InAsSe(001) surface [Pnma], terminated by Se over In / r2SCAN+rVV10 / E_cleav: 24.1 meV/Å² / mean tensile surface stress (τ_11 + τ_22)/2: 0.0 N/m
Ta2NiSe5 [Cmcm], (010) surface, ending in 2 Se over 2 Se and Se / r2SCAN+rVV10 / E_cleav: 21.4 meV/Å² / mean tensile surface stress (τ_11 + τ_22)/2: 0.1 N/m
2H-MoSe2(0001) surface [P63/mmc], terminated by Se over Mo / r2SCAN+rVV10 / E_cleav: 24.1 meV/Å² / mean tensile surface stress (τ_11 + τ_22)/2: 0.0 N/m
Mo2Ta2O11(0001) surface [R-3m], terminated by O over Mo / r2SCAN+rVV10 / E_cleav: 32.5 meV/Å² / mean tensile surface stress (τ_11 + τ_22)/2: -0.4 N/m
Ni5AsTe2(001) surface [I4/mmm], terminated by Te over 2 Ni / r2SCAN+rVV10 / E_cleav: 31.8 meV/Å² / mean tensile surface stress (τ_11 + τ_22)/2: 0.3 N/m
GeNF(010) surface [Cmc21], terminated by F over Ge / r2SCAN+rVV10 / E_cleav: 28.7 meV/Å² / mean tensile surface stress (τ_11 + τ_22)/2: 0.4 N/m
black phosphorus (P), (010) surface plane, terminated by P over P / r2SCAN+rVV10 / E_cleav: 26.9 meV/Å² / mean tensile surface stress (τ_11 + τ_22)/2: -0.2 N/m
GaS(0001) surface [R-3m], terminated by S over Ga / r2SCAN+rVV10 / E_cleav: 16.4 meV/Å² / mean tensile surface stress (τ_11 + τ_22)/2: 0.0 N/m
HfSe3(010) surface [Cmcm], terminated by 2 Se over Hf / r2SCAN+rVV10 / E_cleav: 19.0 meV/Å² / mean tensile surface stress (τ_11 + τ_22)/2: 0.0 N/m
GeAsSe(001) surface [Pnna], terminated by 2 Se over 2 As / r2SCAN+rVV10 / E_cleav: 19.5 meV/Å² / mean tensile surface stress (τ_11 + τ_22)/2: 0.1 N/m
SnBi2Te4(0001) surface [R-3m], terminated by Te over Bi / r2SCAN+rVV10 / E_cleav: 19.4 meV/Å² / mean tensile surface stress (τ_11 + τ_22)/2: 0.1 N/m
Nb2SiSe4(001) surface [P21/c], terminated by 2 Se over Nb2Si / r2SCAN+rVV10 / E_cleav: 21.6 meV/Å² / mean tensile surface stress (τ_11 + τ_22)/2: 0.1 N/m
2H-NbSe2 [P63/mmc], (0001) surface, ending in Se over Nb / r2SCAN+rVV10 / E_cleav: 23.5 meV/Å² / mean tensile surface stress (τ_11 + τ_22)/2: 0.1 N/m
C6H4Cl2CuN2S(001) surface [P21/m], terminated by 2 H over half a plane of C and C2H2 / r2SCAN+rVV10 / E_cleav: 18.2 meV/Å² / mean tensile surface stress (τ_11 + τ_22)/2: 0.0 N/m
Nb2PS10(001) surface [P21212], terminated by S over 2 S / r2SCAN+rVV10 / E_cleav: 14.8 meV/Å² / mean tensile surface stress (τ_11 + τ_22)/2: 0.1 N/m
RhLaCa2(010) surface [Cmcm], terminated by La over 2 Ca / r2SCAN / E_cleav: 60.3 meV/Å² / mean tensile surface stress (τ_11 + τ_22)/2: 0.0 N/m
As2SeS2 [P21/c], (100) surface, ending in S over As / r2SCAN+rVV10 / E_cleav: 21.9 meV/Å² / mean tensile surface stress (τ_11 + τ_22)/2: 0.2 N/m
Sb2Se(0001) surface [P-3m1], terminated by Sb over Sb and Se / r2SCAN+rVV10 / E_cleav: 30.4 meV/Å² / mean tensile surface stress (τ_11 + τ_22)/2: 1.1 N/m
ScHCl(0001) surface [R-3m], terminated by Cl over Sc / r2SCAN+rVV10 / E_cleav: 15.8 meV/Å² / mean tensile surface stress (τ_11 + τ_22)/2: 0.0 N/m
C7H3NO4Pb [P21/c], (100) surface, ending in half a plane of H over H / r2SCAN+rVV10 / E_cleav: 16.7 meV/Å² / mean tensile surface stress (τ_11 + τ_22)/2: -0.1 N/m
TeO3(001) surface [C2/m], terminated by 3 O over 2 Te / r2SCAN+rVV10 / E_cleav: 18.4 meV/Å² / mean tensile surface stress (τ_11 + τ_22)/2: 0.1 N/m
HfS2(0001) surface [R-3m], terminated by S over Hf, S and S / r2SCAN+rVV10 / E_cleav: 17.7 meV/Å² / mean tensile surface stress (τ_11 + τ_22)/2: 0.0 N/m
Fe3Se4(20-1) surface [C2/m], terminated by Se over Se and Fe / r2SCAN / E_cleav: 6.6 meV/Å² / mean tensile surface stress (τ_11 + τ_22)/2: 0.1 N/m
Sb2S6O21(001) surface [P-1], terminated by O over O and S / r2SCAN+rVV10 / E_cleav: 22.6 meV/Å² / mean tensile surface stress (τ_11 + τ_22)/2: 0.1 N/m
MnCoS2(001) surface [P-4m2], terminated by S over CoMn / r2SCAN+rVV10 / E_cleav: 23.4 meV/Å² / mean tensile surface stress (τ_11 + τ_22)/2: 0.3 N/m
1T-TiSe2 [P-3m1], (0001) surface, ending in Se over Ti / r2SCAN+rVV10 / E_cleav: 22.8 meV/Å² / mean tensile surface stress (τ_11 + τ_22)/2: 0.1 N/m
Nb4PdCo2Se12(20-1) surface [C2/m], terminated by Se over Se and Se / r2SCAN+rVV10 / E_cleav: 23.8 meV/Å² / mean tensile surface stress (τ_11 + τ_22)/2: 0.3 N/m
C14H8N2O6U [P-1], (01-2) surface, ending in O over H / r2SCAN+rVV10 / E_cleav: 15.5 meV/Å² / mean tensile surface stress (τ_11 + τ_22)/2: -0.1 N/m
VOF3 [P21/c], (100) surface, ending in F over O / r2SCAN+rVV10 / E_cleav: 16.1 meV/Å² / mean tensile surface stress (τ_11 + τ_22)/2: 0.1 N/m
PdNb2S6(20-1) surface [C2/m], terminated by S over 2 S / r2SCAN+rVV10 / E_cleav: 24.6 meV/Å² / mean tensile surface stress (τ_11 + τ_22)/2: 0.2 N/m
CuC4N2H4Cl2(100) surface [C2/m], terminated by 2 H over Cl / r2SCAN+rVV10 / E_cleav: 22.5 meV/Å² / mean tensile surface stress (τ_11 + τ_22)/2: 0.1 N/m
dehydroxylated pyrophyllite (Al2Si4O11) [P-1], (001) surface, ending in 2 O over O / r2SCAN+rVV10 / E_cleav: 15.2 meV/Å² / mean tensile surface stress (τ_11 + τ_22)/2: -0.2 N/m